Simulation summary

## face-centered cubic titanium
EAM (force field) results
aggregate compressional wave velocity V<sub>P</sub>: 5.711 km s⁻¹
polycrystalline shear wave velocity: 2.777 km s⁻¹
θ<sub>D</sub>^el: 354.9 K
experiment: Ti (P63/mmc): longitudinal speed of sound 6070 m/s (298 K); Ti (hcp, P63/mmc): transverse speed of sound 3092 m/s, or 3.092 km/s (polycrystal); Ti (phase not stated): Debye temperature 420 K (calorimetric, from low-temperature heat capacity)